First-principles data

Task: estimate the r2SCAN with semicore states result for a Zn atom (bonded to 4 O at 1.89 to 2.02 Å) in reduced-density amorphous InGaZnO4 (ρ = 5.24 g cm⁻³) (quenched structure 3, no defects) (remark: such values missed their lab check; a learned potential made the glass).
Answer: ⁶⁷Zn NQCC (C_Q) 22.2 MHz